- NiS₄V₂ (C2/m): HSEsol theoretical E_gap 0.00 eV
- RuTa₅ (P4/mmm), (1 1 0) surface, 9.1 Å slab: HSE (remark: doubtful: it includes the strain energy of another functional's geometry) specific surface energy 2.85 J/m^2